Computed values

tetragonal Rb<sub>2</sub>NbSeCl<sub>5</sub> (I4mm, tetragonal), under 2 GPa pressure / DFT-PBEsol (remark: without LO-TO splitting) / maximum zone-center phonon frequency (no LO-TO splitting) 347 cm^-1
trigonal W<sub>4</sub>S<sub>3</sub>Se<sub>5</sub> (P3m1, trigonal), +2.4% biaxial strain in (0001), no Poisson relaxation / PET-OMAD-S+D3(BJ) (machine-learned potential) / total energy per atom referenced to zero strain 18.16 meV per atom / average in-plane normal stress (+ tensile, − compressive) 6.400 GPa
monoclinic Ge<sub>2</sub>TeSe (Pm, monoclinic) / PET-OMAD-S (machine-learned potential) / modulus of rigidity (Hill average) 23.54 GPa / Hill Young's modulus E<sub>H</sub> 59.50 GPa / highest phonon frequency at q = 0 for the cell used in the calculation 157.7 cm^-1 / mixing energy relative to GeTe and GeSe in the R3m structure 21.43 meV per atom / Poisson's ratio ν<sub>H</sub> in the Hill approximation 0.264 / aggregate compressional wave velocity V<sub>P</sub> 3.520 km/s
orthorhombic Nb<sub>4</sub>CN<sub>3</sub> (Cmm2, orthorhombic) / DFT-PBEsol / computed E<sub>gap</sub> 0.00 eV